We ran PBEsol0 on CsRbOsO4 (I-4) and found that its computed energy gap is 3.36 eV.

When SrAg<sub>2</sub>SnS<sub>4</sub> (#23) is calculated with r²SCAN, the computed energy gap is 0.58 eV.

We ran r²SCAN on a (010) slab of MgAg<sub>2</sub>SiSSe<sub>3</sub> (#8) (12.2 Å thick film) and found that its computed energy gap is 1.85 eV.

When HfZrTi<sub>6</sub>Pd<sub>8</sub>In<sub>4</sub>Sb<sub>4</sub> (#5) is calculated with HSE12, the computed energy gap is 0.81 eV.

When a (11-20) slab of Mg<sub>2</sub>NiSi (#194) (10.2 Å thick film) is calculated with MS-PBEl, the computed energy gap is 0.00 eV.

When a (110) slab of Ra<sub>2</sub>LuMoO<sub>6</sub> (#225) (8.9 Å thick film) is calculated with HSE06, the computed energy gap is 0.00 eV.

We ran r²SCAN on a (100) slab of Mg<sub>4</sub>AgCu (#97) (9.7 Å thick film) and found that its computed energy gap is 0.00 eV.

When HfTiB<sub>4</sub> (#119) is calculated with HSE03, the computed energy gap is 0.00 eV.